Calculated properties

| Formula | Symmetry | Functional | ΔE$_{f}$ [eV/atom] |
|---|---|---|---|
| SrSn$_{2}$ | P6/mmm | PET-MAD-S 1.6 (machine-learned potential) | -0.5 |
| Zn$_{4}$VGaO$_{7}$ | C2/c | PBE+U | -2.0 |
| LaScAl$_{2}$O$_{6}$ | P4/mmm | SevenNet-l3i5 (machine-learned potential) | -3.1 |
| GeZnSSe | Amm2 | LDA | -0.3 |